amorphous indium zinc oxide with an atomic In:Zn ratio of 1:3, O atom (bonded to 2 In and 2 Zn at 1.97 to 2.34 Å), non-defective cell, melt-quench realization 5 / r2SCAN with semicore states (remark: such values missed their lab check; a learned potential made the glass) / ¹⁷O quadrupolar coupling constant C_Q -1.98 MHz
cristobalite-like GeSe₂ (No. 122), Bi replacing Ge / DD-RSH-CAM (remark: spin-orbit coupling matters here, and is left out; a charge may not be stable; this method missed its lab check) / (+/0) defect level above the top of the valence band 0.97 eV / donor ionization energy (+/0) 1.88 eV / acceptor ionization energy (0/-) 1.13 eV / (0/-) defect level below the bottom of the conduction band 1.72 eV
CH₃CH(CH₃)NCHCH₃* on Al-terminated NiAl(100) / rev-vdW-DF2 / closest C(ads)–Al(surf) contact 2.09 angstrom / closest N(ads)–Al(surf) contact 1.98 angstrom / d(C–C) in the adsorbate 1.53 angstrom / longest C-N bond length in the adsorbate 1.52 angstrom
t-ZrO₂:Al (P42/nmc) with 12.5% Al on the cation sublattice and 3.12% charge-compensating V_O on the O sublattice, 0% biaxial strain relative to the polar phase's (111) plane, lowest-energy orientation for this phase, one Zr₂₈Al₄O₆₂ SQS cell / DFT (PBEsol) (remark: not checked against measurements; the tetragonal cell is distorted, and is tetragonal only on average) / min(apc, bpc, cpc) 5.037 angstrom / pseudocubic lattice parameter bpc, with apc ≤ bpc ≤ cpc 5.074 angstrom / longest pseudocubic lattice parameter 5.179 angstrom
amorphous indium gallium zinc oxide with an atomic ratio of In:Ga:Zn = 1:2:1, O atom (bonded to 1 In and 2 Ga; 2.55 Å from the defect) at an O vacancy with one H 3.3 Å away (charge -1; as H on metal; the missing O was bonded to 2 Ga and 1 Zn; the metals nearest to the vacant site are In at 1.5 Å, Ga at 1.8 Å, Zn at 2.1 Å, In at 3.2 Å and Ga at 3.3 Å) / HSE06 on r2SCAN geometries (remark: such values missed their lab check; a learned potential made the glass; metals trap two of the electrons, and in HSE06 such forms are almost never as stable as charge +1) / ¹⁷O quadrupolar coupling constant C_Q 5.58 MHz
the reactant complex of the gas-phase insertion MoHCp(CO)3 + SiH2 → Mo(SiH3)Cp(CO)3, singlet / PBE0-D3(BJ)//ωB97X-D3(BJ) (remark: not checked against measurements) / 298 K enthalpy referenced to the isolated reactants -74.3 kJ mol⁻¹
SiO2 (P42/mnm), rutile-type structure, in tension along [001], other stresses relaxed / r2SCAN meta-GGA (remark: past the first instability in r2SCAN) / E_strain at tensile strain ε = 17.5% 310.6 meV atom⁻¹ / E_strain at tensile strain ε = 20% 381.4 meV atom⁻¹ / E_strain at tensile strain ε = 22.5% 453.9 meV atom⁻¹ / E_strain at tensile strain ε = 25% 527.0 meV atom⁻¹ / E_strain at tensile strain ε = 27.5% 599.8 meV atom⁻¹ / E_strain at tensile strain ε = 30% 671.5 meV atom⁻¹
Ga1 Sb1 (No. 216), recoil event initiated on the gallium sublattice, 4-fold coordinated by Sb, 144 atoms in the cell, 0 K, knock-on direction ≈3° from [1̄1̄1̄] and 68° from an outward bond vector, Sb atom 4.5 Å ahead and 2.3 Å off that line, one run with recoil energy 6.31 eV / HSE06 on r2SCAN geometries (remark: not checked against measurements) / excess potential energy ΔE_pot over the pristine lattice at the trajectory's highest-energy snapshot 5.91 eV
the reaction Co(tmeda)Cl2* → CoCl2* + tmeda* on Co/Si-terminated CoSi2(110), tmeda: tetramethylethylenediamine / rev-vdW-DF2 (remark: this method puts whole depositions too far uphill) / reaction energy with each species adsorbed separately -0.47 eV
the aqueous cleavage of the Si-N bond of Si(NH2)2(OH)-NHSiH3 (a cluster model of silicon nitride) by H3PO4, 2 further explicit waters, etchant at 1 mol/L, associative path / ωB97M-V/SMD//B3LYP-D4 (remark: this method missed its lab check) / Gibbs free energy of association of the separated reactants into the reactant complex at 25 °C -21.9 kJ mol⁻¹ / Gibbs energy of activation for TS1 measured from the separated reactants (Si-O formation and H transfer, 25 °C) 6.5 kJ mol⁻¹ / relative free energy ΔG of the adduct IM1 at 25 °C (separated reactants taken as zero) -62.9 kJ mol⁻¹ / G(TS2) − ΣG(isolated reactants) for the Si–O bond-forming step at 25 °C -27.4 kJ mol⁻¹ / relative Gibbs energy of the adduct INT2 (25 °C, separated reactants as zero) -41.5 kJ mol⁻¹ / ΔG(TS3, 2 H transfers) vs. separated reactants at 25 °C -16.8 kJ mol⁻¹
amorphous indium gallium zinc oxide with an atomic ratio of In:Ga:Zn = 2:3:1, In atom (bonded to 5 O at 2.05 to 2.36 Å), non-defective cell, melt-quench realization 4 / r2SCAN with semicore states (remark: such values missed their lab check, which had only other elements; a learned potential made the glass) / ¹¹⁵In quadrupole coupling C_Q (eQV_zz/h) 272 MHz
WS₂ multilayer (6 layers, AbA/BcB/AbA/BcB/CaC/BcB stacking, bottom to top), bottom-up stacking notation, uppercase anions / rev-vdW-DF2 with spin-orbit coupling (remark: not checked against measurements) / computed electronic band gap 0.91 eV
melt-quenched amorphous InGaZnO₄ (quench rate 270 K/ps), Ga atom (neighbours O at 1.84 and 1.84 Å; H at 1.66 Å; nearest metal Zn at 2.71 Å; 1.34 Å from the defect) with the most spin in its sphere at an O vacancy holding one H (charge 0; as H on metal; the missing O was bonded to 1 In, 1 Ga and 1 Zn; nearest metals Ga at 1.3 Å, Zn at 2.2 Å, In at 2.3 Å, In at 3.1 Å and Ga at 3.5 Å) / r2SCAN meta-GGA (remark: a learned potential made the glass; it may ionize in a larger cell; this form is never the stable one in HSE06) / s contribution to the local spin moment in the PAW sphere 0.079 electrons / p-projected spin density integrated over the atomic PAW sphere 0.100 electrons / d-projected spin population within the atomic PAW sphere 0.009 electrons
bare p(2×2) buckled-dimer (100) surface of germanium modified by adding 0.8 HF per square nanometer, recoil ejection of H from the surface, momentum imparted along the outward normal to H lying 0.14 Å below the uppermost atom and held to the surface by 1 H-Ge bond, 1.28 nm² surface cell at 0 K / r2SCAN meta-GGA / d(H–Ge) for the bond to the surface before the kick 1.54 angstrom / initial Bader charge of the H recoil atom -0.27 e
cyclo[CCH₂CH₂CHCHCH₂CH₂CH]* on Rh(100) / rev-vdW-DF2 / net Bader charge of the adsorbate -0.31 e / adsorption-induced work function change at a coverage of one adsorbate per 1.16 nm² -1.06 eV / maximum harmonic vibrational wavenumber of the adsorbate 2988 cm-1
anatase TiO2 (I41/amd) with Sn on 6.25% of the Ti sites (1.8×10²¹ cm⁻³), periodic array of neutral dopants, at the undoped r2SCAN lattice, no spin-orbit coupling / TASK on r2SCAN geometries (remark: not checked against measurements) / host-core-aligned shift of the valence band maximum (VBM) with doping -0.014 eV / spectral weight PKm(k) of the valence band edge state 99 % / tin character of the valence band edge 0.1 % / CBM shift upon doping, with host-core alignment 0.067 eV / retained spectral weight at the conduction band minimum (CBM) 84 % / projection of the CBM state onto Sn 0.0 %